{"compound": "NbSeTe", "space_group": "P3m1", "system": "+0.75% biaxial strain in the (0001) plane", "method": "PBE+D3(BJ)", "strain normal to the (0001) plane [%]": -0.331}
{"compound": "Co4GeSi3", "space_group": "R3, rhombohedral", "system": "+0.5% (0001) biaxial strain", "method": "DFT (r2SCAN)", "strain normal to the (0001) plane [%]": -0.371}
{"compound": "CdZnTe2", "space_group": "P3m1", "system": "+1% biaxial strain in the (0001) plane", "method": "DFT (r2SCAN)", "strain normal to the (0001) plane [%]": -0.600}
{"compound": "Co2PBr", "space_group": "P-6m2", "system": "-0.5% biaxial strain in the (0001) plane", "method": "DFT-PBE", "strain normal to the (0001) plane [%]": 0.359}